KV5S8 (C2/m, no. 12), neutral vacancy on the vanadium sublattice (v_V) (site 3 of 3), 28-atom simulation cell, with respect to the elemental phases / r2SCAN / E_form: 3.34 eV
LaRhAl4Si2 (P4/mmm), neutral Rh vacancy, 32-atom cell, from the pure elements / HSE06 (remark: doubtful: it includes the strain energy of another functional's geometry) / E_form: 5.12 eV